Crystal	Symmetry	System	Theory	Remark	Result
hexagonal Ir3CoRe3W	P-6m2	-	DFT-r2SCAN	-	maximum atomic magnetic moment μ_max 1.26 Bohr magnetons; saturation magnetization 0.00 T; abs(P(EF)) 0.00 %; magnetic energy difference ΔE = E_other − EFM (lowest-energy other order) -8 meV per magnetic atom
tetragonal Sn(110)/orthorhombic LaAsTe(001) interface	-	-	r2SCAN+rVV10	this method failed a lab check: work of separation	ideal work of separation (W_sep) 0.907 J/m2
orthorhombic KCuO2(010) deposited on rhombohedral Sb2Te2Se(0001)	-	-	r2SCAN+rVV10 with HSE06 band edges	-	hole barrier from KCuO2 into Sb2Te2Se -0.694 eV; electron barrier from Sb2Te2Se into KCuO2 2.04 eV
PtSe2 monolayer supported on Pd(100)	-	-	r2SCAN+rVV10	-	unrelaxed separation energy per unit area 1.83 J/m2; interfacial separation d_int 2.15 Å; contact work function 5.17 eV; vacuum level shift on adding the 2D layer -0.0766 eV
tetragonal AlCo4Fe5	P4/mmm	compare: mixture	RPBE	-	volume calculated with the RPBE functional 11.99 A^3/atom; ΔEf (RPBE) -0.136 eV/atom; maximum local magnetic moment (RPBE) 2.87 Bohr magnetons
cubic NaI(100) deposited on cubic BaSe(100), coincidence cell 2	-	-	r2SCAN+rVV10 with HSE06 band edges	-	hole barrier from NaI into BaSe -0.177 eV; electron barrier from BaSe into NaI 1.62 eV
orthorhombic SnS(100)/rhombohedral BaTiO3(11-20) interface	-	-	r2SCAN+rVV10	-	ideal work of separation (W_sep) 0.506 J/m2; minimum atom–atom distance between film and substrate 2.32 Å; interfacial dipole shift 0.623 eV
cubic Tl2Ge2O7	Fd-3m	-	DFT-r2SCAN	-	incompressibility 208 GPa
cubic Fe(110)/cubic CaO(100) Schottky contact, coincidence cell 2	-	-	r2SCAN+rVV10 with HSE06 band edges	this method failed a lab check: a barrier's change between two metals on one substrate	electron barrier height 2.72 eV; hole barrier height 2.59 eV
Mg4HgAl2Te8	I-4m2	-	r2SCAN+rVV10, without spin-orbit coupling, averaged at 300 K, over all directions	-	⟨mh*⟩ 1.77 m_e
rhombohedral YOF(0001) deposited on rhombohedral TeO3(0001)	-	-	r2SCAN+rVV10 with HSE06 band edges	-	hole barrier from YOF into TeO3 2.22 eV; electron barrier from TeO3 into YOF 5.74 eV
In0.625Ga0.375As/InP on In0.5Ga0.5As(001)	-	-	HSE06 + spin-orbit coupling	-	electron barrier from In0.625Ga0.375As into InP 0.375 eV; hole barrier from In0.625Ga0.375As into InP 0.476 eV; computed Eg(In0.625Ga0.375As) 0.542 eV; computed Eg(InP) 1.39 eV
Mg0.0625Zn0.9375Se/AlAs (substrate: GaAs0.4375P0.5625(110))	-	-	HSE06 + spin-orbit coupling	this method failed a lab check: barrier for electrons	electron barrier from Mg0.0625Zn0.9375Se into AlAs -0.108 eV
cubic V(111)/orthorhombic IrGe(101) interface	-	-	r2SCAN+rVV10	-	ideal work of separation (W_sep) 5.12 J/m2; minimum atom–atom distance between film and substrate 2.38 Å; contact potential difference V_CPD -1.32 eV
P63/mmc MoTe2(0001) on Fm-3m ZrO2(111)	-	-	r2SCAN+rVV10 with HSE06 band edges	-	hole barrier from MoTe2 into ZrO2 2.21 eV; electron barrier from ZrO2 into MoTe2 -1.58 eV
orthorhombic Ni2Si(100)/cubic Li3Sb(100) interface	-	-	r2SCAN+rVV10	-	minimum atom–atom distance between film and substrate 2.34 Å; interfacial dipole shift 1.99 eV
cubic CaO(100) deposited on cubic BaSe(100), coincidence cell 2	-	-	r2SCAN+rVV10 with HSE06 band edges	-	hole barrier from CaO into BaSe -1.16 eV; electron barrier from BaSe into CaO 1.48 eV
orthorhombic NaMgF3(001)/cubic SiGe(110) interface	-	-	r2SCAN+rVV10	-	ideal work of separation (W_sep) 0.930 J/m2; minimum atom–atom distance between film and substrate 1.80 Å; interfacial dipole shift -2.21 eV
In0.0625Ga0.9375As0.6875P0.3125/In0.1875Al0.8125P on GaAs(001)	-	-	HSE06 + spin-orbit coupling	-	electron barrier from In0.0625Ga0.9375As0.6875P0.3125 into In0.1875Al0.8125P -0.207 eV; hole barrier from In0.0625Ga0.9375As0.6875P0.3125 into In0.1875Al0.8125P 0.771 eV; computed Eg(In0.0625Ga0.9375As0.6875P0.3125) 1.47 eV; computed Eg(In0.1875Al0.8125P) 2.04 eV
P63/mmc BN(0001) on R-3m RbHoSe2(0001)	-	-	r2SCAN+rVV10 with HSE06 band edges	4f levels left out	hole barrier from BN into RbHoSe2 -4.09 eV; electron barrier from RbHoSe2 into BN -1.14 eV
tetragonal PaYC3	P4/mmm	-	DFT-r2SCAN	-	mean atomic volume 15.2 A^3/atom
TiAl(101)/AlF3(11−20)	-	-	r2SCAN+rVV10	this method failed a lab check: a work of adhesion's change between two substrates	separation work 0.800 J/m2; W_adh (upper limit 2 × metal surface energy) 0.804 J/m2; Young's contact angle 127 deg
Hf(0001)/ThO2(110)	-	-	r2SCAN+rVV10 with HSE06 band edges	-	electron barrier height 1.86 eV
Pm-3m ScPt3(100) on F-43m AlSb(100)	-	-	r2SCAN+rVV10	this method failed a lab check: work of separation	ideal work of separation (W_sep) 3.35 J/m2